Computed values

yttrium niobate (P2/c) (ε_[100] = +1.2%, uniaxial) was studied in HSE06+BSE, where its E$_{B}$ of the lowest-lying direct exciton equals 1.091 eV, its E$_{opt}$ (first bright exciton) equals 4.855 eV and its refractive index at 589 nm including excitonic effects equals 2.235.

Ca$_{2}$SF$_{2}$ (I4/mmm) was studied in HSE06+BSE, where its E$_{B}$ of the lowest-lying direct exciton equals 0.663 eV, its E$_{opt}$ (first bright exciton) equals 3.956 eV and its refractive index at 589 nm including excitonic effects equals 2.142.

In the lab, YVO4 (I41/amd) shows a refractive index of 1.98 (zircon type, at 589 nm, synthetic). Within HSE06+BSE, wakefieldite (yttrium orthovanadate) is found to have an E$_{B}$ of the lowest-lying direct exciton of 1.081 eV, an E$_{opt}$ (first bright exciton) of 3.916 eV and a refractive index at 589 nm including excitonic effects of 2.119.

Within HSE06+BSE, CsZnCdBO$_{3}$Cl$_{2}$ (R3) is found to have an E$_{B}$ of the lowest-lying direct exciton of 1.137 eV, an E$_{opt}$ (first bright exciton) of 4.239 eV and a refractive index at 589 nm including excitonic effects of 1.698.

AgZnAsO$_{4}$ (I-4) (-0.75% (001) biaxial strain) was studied in HSE06+BSE, where its E$_{B}$ of the lowest-lying direct exciton equals 0.610 eV, its E$_{opt}$ (first bright exciton) equals 2.674 eV and its refractive index at 589 nm including excitonic effects equals 1.946.

Experiment gives AlAsO4 (trigonal, P3121) a refractive index of 1.596 (at 589.6 nm). AlAsO4 (F-43m) was studied in HSE06+BSE, where its E$_{B}$ of the lowest-lying direct exciton equals 1.991 eV and its refractive index at 589 nm including excitonic effects equals 1.532.

CaC2N2Se2 (C2/c) was studied in HSE06+BSE, where its E$_{B}$ of the lowest-lying direct exciton equals 1.018 eV and its refractive index at 589 nm including excitonic effects equals 2.192.

Within HSE06+BSE, BiNbO4 (C2/c) (+2% biaxial strain in the (001) plane) is found to have an E$_{B}$ of the lowest-lying direct exciton of 0.354 eV, an E$_{opt}$ (first bright exciton) of 3.701 eV and a refractive index at 589 nm including excitonic effects of 2.570.